r²SCAN ΔSCF on r²SCAN+rVV10 geometries run on dried amorphous SiO2, with strained, exposed Si and 1.4 free OH per nm², C atom (bonded to H and 2 C; one of 5 alike) of intact adsorbed benzaldehyde, coverage 0.69 per nm² (remark: not checked against measurements; one small patch, and a learned potential made the glass; the surface is metastable, as it has a lower form; at best metastable, as a reacted form is lower) finished: initial-state part of the C 1s shift (relative to C bonded to H and 2 C in gaseous benzaldehyde, 1.39 and 1.39 Å from its heavy neighbours) = 1.27 eV
r²SCAN ΔSCF on r²SCAN+rVV10 geometries run on bare TiN(100), C atom (in C8H10O2Ru; bonded to 3 C and Ru; one of 2 alike) of the adsorbed product of the step Ru(dmbd)(CO)3 → Ru(dmbd)(CO)2* + CO* (dmbd = 2,3-dimethylbutadiene), coverage 0.86 per nm² (remark: not checked against measurements; the product may have lower forms) finished: initial-state part of the C 1s shift (relative to C bonded to 3 C and Ru in gaseous Ru(dmbd)(CO)3, after adding the adsorbate-free surface's work function) = -1.53 eV
r²SCAN ΔSCF run on α-Al2O3 in R-3c, C on Al's site next to C on O's site, charge +3, atom: C with 2 O at 1.48 to 1.51 Å, 1 C at 1.49 Å and 1 Al at 2.16 Å, part of the defect (remark: such values missed their lab check) finished: initial-state part of the C 1s shift (relative to C on Al's site at charge +1) = -3.16 eV
r²SCAN ΔSCF on r²SCAN+rVV10 geometries run on pristine NiAl (110) facet, C atom (bonded to 3 H and C) of intact adsorbed EtOH, coverage 1.08 × 10¹⁴ cm⁻² (remark: not checked against measurements) finished: initial-state part of the C 1s shift (relative to C bonded to 3 H and C in gaseous EtOH, after adding the adsorbate-free surface's work function) = 1.53 eV